When diffusion of the interstitial H along the Σ11 (113)[1-10] symmetric tilt grain boundary in fluorite NiSi2 is calculated with PBEsol (remark: not checked against measurements), the migration energy barrier in the [1-10] direction is 0.60 eV, the migration energy barrier in the [33-2] direction is 0.94 eV, the lowest-direction migration energy relative to bulk is 0.19 eV and the migration barrier in the easiest direction minus the bulk's, plus the segregation energy is -0.82 eV.
We ran RPBE on r2SCAN geometries on interstitial Ag diffusion in hexagonal NbN in P-6m2, No. 187 (remark: not checked against measurements; a lower, disordered structure isn't counted) and found that its migration barrier within the (001) plane is 1.35 eV, its E_m (3D) is 2.08 eV and its dissolution energy of Ag at the rate-limiting saddle point (reference: bulk silver) is 14.24 eV.
We ran PBEsol on r2SCAN geometries on Zn diffusion via vacancies in tetragonal Ru2Al3 in I4/mmm, No. 139 (substitutional on the Ru site, paired with V_Ru) (remark: not checked against measurements; an upper bound; activation energies built on it missed their lab check) and found that its migration barrier within the (001) plane is 3.31 eV, its E_m (3D), upper bound is 6.47 eV and its highest saddle-point energy for solute jumps, relative to the most stable solute–vacancy pair is 2.21 eV.
We ran PBEsol on diffusion of the interstitial O along the coincidence interface of Al3Sc(111) with N-terminated wurtzite AlN(000-1) (4:13 coincidence cell, rotation angle 13.9°, AlN strained by 3.2% and 3.2%) (remark: the same calculation in r2SCAN missed its lab check; an idealized interface) and found that its migration energy barrier in the [10-1] direction is 0.95 eV, its migration energy barrier in the [-12-1] direction is 0.95 eV, its lowest-direction migration energy relative to bulk is 0.52 eV and its migration barrier in the easiest direction minus the bulk's, plus the segregation energy is -1.23 eV.
When diffusion of the interstitial O along the Σ7 (321)[-111] symmetric tilt grain boundary in CsCl-type RuAl is calculated with r2SCAN (remark: not checked against measurements), the migration energy barrier in the [-111] direction is 1.04 eV, the migration energy barrier in the [1-45] direction is 1.73 eV, the lowest-direction migration energy relative to bulk is -0.56 eV and the migration barrier in the easiest direction minus the bulk's, plus the segregation energy is -1.55 eV.
When diffusion of the interstitial O along the (211) twin boundary in C11b MoSi2 is calculated with RPBE (remark: not checked against measurements), the migration energy barrier in the [1-20] direction is 1.01 eV, the migration energy barrier in the [21-5] direction is 1.01 eV, the lowest-direction migration energy relative to bulk is 0.20 eV and the migration barrier in the easiest direction minus the bulk's, plus the segregation energy is -1.71 eV.
When diffusion of the pair of substitutional Al and a vacancy on Si sites in bulk MnP-type NiSi is calculated with PBEsol (remark: not checked against measurements), the activation energy for migration is 1.53 eV.
We ran optB86b-vdW on r2SCAN geometries on Pt diffusion via vacancies in tetragonal TiTaN2 in I41/amd, No. 141 (ordered-alloy cell, substitutional defect at N as a complex with a N monovacancy) (remark: not checked against measurements; activation energies built on it missed their lab check) and found that its diffusion barrier along [010] is 2.88 eV, its E_m (3D), upper bound is 2.95 eV and its highest saddle-point energy for solute jumps, relative to the most stable solute–vacancy pair is 2.04 eV.
When Os diffusion via vacancies in cubic Al in Fm-3m, No. 225 (substitutional on the Al site, paired with V_Al) is calculated with RPBE on r2SCAN geometries (remark: not checked against measurements), the E_m (3D) is 1.95 eV, the highest saddle-point energy for solute jumps, relative to the most stable solute–vacancy pair is 1.95 eV and the vacancy–solute binding energy, positive for attraction is -0.05 eV.
When diffusion of the interstitial Cu along the Σ17 (410)[001] symmetric tilt grain boundary in rock-salt TiN is calculated with RPBE (remark: not checked against measurements; a path might leave an antisite behind; not relaxed in its magnetic state), the migration energy barrier in the [1-40] direction is 5.05 eV, the lowest-direction migration energy relative to bulk is -0.64 eV and the migration barrier in the easiest direction minus the bulk's, plus the segregation energy is -7.32 eV.
We ran PBEsol on r2SCAN geometries on Cr migration by the interstitial mechanism in TaN in P-62m (remark: not checked against measurements; a lower path may be missing) and found that its diffusion barrier along [001] is 1.13 eV and its E_m (3D) is 1.44 eV.
When La diffusion via vacancies in cubic IrAl in Pm-3m, No. 221 (substitutional on the Ir site, paired with V_Ir) is calculated with PBEsol on r2SCAN geometries (remark: not checked against measurements; an upper bound; activation energies built on it missed their lab check), the E_m (3D) is 4.03 eV and the highest saddle-point energy for solute jumps, relative to the most stable solute–vacancy pair is 0.93 eV.
When interstitial Au diffusion in sinoite (Si2N2O) (path: the lowest for long-range travel along one line, charge +1) is calculated with HSE06 (remark: not checked against measurements), the migration energy barrier is 0.54 eV, the volume of migration, defined as +∂E_m/∂p is 5.2 Å3, the biaxial strain sensitivity of the activation energy for migration, (001) plane, tension positive is -102 meV/% and the strain sensitivity of the diffusion (migration) barrier, ∂E_m/∂ε, uniaxial stress along [100], tension positive is -5 meV/%.
We ran PBEsol on r2SCAN geometries on Os diffusion via vacancies in hexagonal WC in P-6m2, No. 187 (substitutional on the C site, paired with V_C) (remark: not checked against measurements; an upper bound; activation energies built on it missed their lab check) and found that its migration barrier within the (001) plane is 3.78 eV, its E_m (3D), upper bound is 5.11 eV and its highest saddle-point energy for solute jumps, relative to the most stable solute–vacancy pair is 3.44 eV.
When Zn diffusion via vacancies in hexagonal MoC in P-6m2, No. 187 (substitutional on the Mo site, paired with V_Mo) is calculated with r2SCAN (remark: not checked against measurements; activation energies built on it missed their lab check), the migration barrier within the (001) plane is 2.61 eV, the E_m (3D), upper bound is 3.53 eV and the highest saddle-point energy for solute jumps, relative to the most stable solute–vacancy pair is 1.16 eV.
We ran r2SCAN on Ga migration by the interstitial mechanism in TaSi2 in P6222 (remark: not checked against measurements) and found that its diffusion barrier along [001] is 0.69 eV, its E_m (3D) is 0.72 eV, its dissolution energy of Ga at the rate-limiting saddle point (reference: bulk gallium) is 5.06 eV, its energy cost of the true interstitial over the most stable form, where it replaces a host atom on its site is 0.15 eV and its interstitial migration energy E_m along a path that never takes a substitutional site is 1.61 eV.
We ran r2SCAN on interstitial Cd diffusion in hexagonal Ti2AlN in P63/mmc, No. 194 (remark: not checked against measurements) and found that its migration barrier within the (001) plane is 0.29 eV, its E_m (3D), upper bound is 11.12 eV and its dissolution energy of Cd at the rate-limiting saddle point (reference: bulk cadmium) is 3.36 eV.
When Ni migration by the interstitial mechanism in Pd2Si in P-62m is calculated with PBEsol on r2SCAN geometries (remark: not checked against measurements; the whole cell distorts, so it may depend on the cell's size), the migration barrier within the (001) plane is 1.92 eV, the E_m (3D) is 2.94 eV and the dissolution energy of Ni at the rate-limiting saddle point (reference: bulk nickel) is 2.50 eV.
When Ru migration by the interstitial mechanism in Ti in P63/mmc is calculated with RPBE on r2SCAN geometries (remark: not checked against measurements; activation energies built on it missed their lab check), the diffusion barrier along [001] is 0.28 eV and the E_m (3D) is 0.28 eV.
When interstitial Mo diffusion in orthorhombic ZrSi2 in Cmcm, No. 63 (lattice parameters ordered b > a > c) is calculated with optB86b-vdW on r2SCAN geometries (remark: not checked against measurements), the migration barrier within the (010) plane is 3.09 eV, the E_m (3D), upper bound is 5.30 eV and the dissolution energy of Mo at the rate-limiting saddle point (reference: bulk molybdenum) is 4.60 eV.
When Os migration by the vacancy mechanism in PtAl2 in Fm-3m (on Al's site, paired with a vacancy of Al) is calculated with RPBE on r2SCAN geometries (remark: not checked against measurements; activation energies built on it missed their lab check), the E_m (3D) is 2.41 eV and the highest saddle-point energy for solute jumps, relative to the most stable solute–vacancy pair is 2.41 eV.
When Ge migration by the interstitial mechanism in V2AlC in P63/mmc is calculated with RPBE on r2SCAN geometries (remark: not checked against measurements), the migration barrier within the (001) plane is 0.16 eV, the E_m (3D), upper bound is 5.21 eV and the dissolution energy of Ge at the rate-limiting saddle point (reference: bulk germanium) is 3.61 eV.
When Hf diffusion via vacancies in cubic ZrN in Fm-3m, No. 225 (substitutional on the Zr site, paired with V_Zr) is calculated with PBEsol on r2SCAN geometries (remark: not checked against measurements; activation energies built on it missed their lab check), the E_m (3D) is 4.70 eV and the highest saddle-point energy for solute jumps, relative to the most stable solute–vacancy pair is 4.70 eV.
When the W adatom on Si/W-terminated C11b WSi2(103) (ideal cut) is calculated with r2SCAN (remark: this method missed its lab check on pure metals' adatoms; its lowest form is W on Si's site plus Si adatom; a lower path may exist; may not be converged with the cell's size; this ideal face wouldn't be stable in equilibrium), the migration barrier across [010] is 1.73 eV, the E_f + E_m, diffusion ⊥ [010], stoichiometric, 300 °C is 3.53 eV and the saddle-point energy for hopping across [010], referenced to the unreconstructed defect is 1.36 eV.
When Y diffusion via vacancies in cubic Mo3Si in Pm-3n, No. 223 (substitutional on the Mo site, paired with V_Mo) is calculated with r2SCAN (remark: not checked against measurements; activation energies built on it missed their lab check), the diffusion barrier along [010] is 4.54 eV, the E_m (3D), upper bound is 4.62 eV and the highest saddle-point energy for solute jumps, relative to the most stable solute–vacancy pair is 4.54 eV.
We ran optB86b-vdW on r2SCAN geometries on Ca diffusion via vacancies in orthorhombic TiSi2 in Fddd, No. 70 (substituting for Si, as a complex with a vacant Si site, axes ordered a < b < c) (remark: not checked against measurements; activation energies built on it missed their lab check) and found that its diffusion barrier along [1-10] is 1.70 eV, its E_m (3D), upper bound is 1.70 eV and its highest saddle-point energy for solute jumps, relative to the most stable solute–vacancy pair is 1.65 eV.
When Be diffusion via vacancies in tetragonal TiAl3 in I4/mmm, No. 139 (substitutional on the Al site, paired with V_Al) is calculated with RPBE on r2SCAN geometries (remark: not checked against measurements; activation energies built on it missed their lab check), the migration barrier within the (001) plane is 1.09 eV, the E_m (3D), upper bound is 1.28 eV and the highest saddle-point energy for solute jumps, relative to the most stable solute–vacancy pair is 1.09 eV.
We ran PBEsol on r2SCAN geometries on Hf migration by the vacancy mechanism in W in Im-3m (on W's site, paired with a vacancy of W) (remark: not checked against measurements) and found that its E_m (3D) is 1.79 eV, its highest saddle-point energy for solute jumps, relative to the most stable solute–vacancy pair is 1.13 eV and its vacancy–solute binding energy, positive for attraction is 0.07 eV.
We ran optB86b-vdW on r2SCAN geometries on interstitial Ir diffusion in hexagonal Zr in P63/mmc, No. 194 (remark: not checked against measurements; a lower path may be missing; activation energies built on it missed their lab check) and found that its E_m (3D) is 0.33 eV.
When interstitial Ta diffusion in hexagonal NbB2 in P6/mmm, No. 191 is calculated with r2SCAN (remark: not checked against measurements; the ideal crystal is unstable in this method), the migration barrier within the (001) plane is 1.32 eV, the E_m (3D), upper bound is 2.27 eV and the dissolution energy of Ta at the rate-limiting saddle point (reference: bulk tantalum) is 12.55 eV.
When K diffusion via vacancies in tetragonal Nb4N3 in I4/mmm, No. 139 (substitutional on the Nb site, paired with V_Nb) is calculated with r2SCAN (remark: not checked against measurements; activation energies built on it missed their lab check), the migration barrier within the (001) plane is 3.62 eV, the E_m (3D), upper bound is 4.61 eV and the highest saddle-point energy for solute jumps, relative to the most stable solute–vacancy pair is 2.69 eV.
When Mn diffusion via vacancies in orthorhombic TiSi in Pnma, No. 62 (on the Ti site, paired with a V_Ti, axes b < c < a) is calculated with PBEsol on r2SCAN geometries (remark: not checked against measurements; activation energies built on it missed their lab check), the diffusion barrier along [010] is 3.18 eV, the E_m (3D), upper bound is 3.67 eV and the highest saddle-point energy for solute jumps, relative to the most stable solute–vacancy pair is 2.25 eV.